Q: What does harmonic transition-state theory on rev-vdW-DF2 give for surface dissociation of OH* to H* + O* on Ru(0001) precovered by oxygen (11.8 atoms nm⁻²) (A = 1.02 nm²) (remark: this method missed its lab check on clean surfaces' barriers; the layer rearranges into a higher form than its reference, and a lower one may exist)?
A: The log10 of the forward rate coefficient in s⁻¹ at 200 °C is 0.0, the log10 of the forward rate coefficient in s⁻¹ at 300 °C is 2.3, the log10 of the forward rate coefficient in s⁻¹ at 400 °C is 3.9 and the log10 of the reverse rate coefficient in s⁻¹ per surface site at 300 °C, for unit coverages of the reacting species is 5.0.